Simulation summary

r²SCAN+rVV10 gives monoclinic Bi₂Cs₂Pb (space group C2/m, no. 12) a theoretical least direct gap of 0.16 eV and a theoretical band gap with spin-orbit coupling of 0.00 eV.
r²SCAN+rVV10 gives the (110) surface of cubic CMg₂Sc₆ (space group Fm3̄m, no. 225) a work function of 3.44 eV.
r²SCAN+rVV10 gives monoclinic HfO₆Si₂ (space group C2/c, no. 15) a magnetic moment of 0.00 μB/atom.
HSE06+D3 predicts that Li2CdSiTe4 (space group I-42m) has a volume of 28.2 Å³/atom.
r2SCAN gives Co4Al3Ge (space group Pmmm) a shear modulus of 115 GPa and a Young's modulus of 286 GPa.
HSEsol gives NiTi4V7O28 (space group R3) a theoretical band gap of 2.31 eV.
r²SCAN+rVV10 predicts that the (101̄6) surface of trigonal Se₄SnZr (space group P3̄m1, no. 164) has a surface energy of 0.42 J/m2.
G₀W₀@r²SCAN (with r²SCAN's spin-orbit coupling added) gives orthorhombic GaIn₂Te₄Tl (space group I222, no. 23) a theoretical least direct gap by G0W0 with spin-orbit coupling of 0.72 eV and a theoretical excess of the least direct gap over the band gap by G0W0 with spin-orbit coupling of 0.05 eV.